{"compound": "[Cu(SO3)(H2O)]− in water", "system": "linear, singlet, ligand bound by 1 S; ligand, in any protonation state: sulfite", "method": "ωB97M-V/SMD//B3LYP-D4 with no outer waters", "Wiberg bond order of the Cu–S bond to the ligand": 0.47, "Wiberg bond order between Cu and coordinated water": 0.15}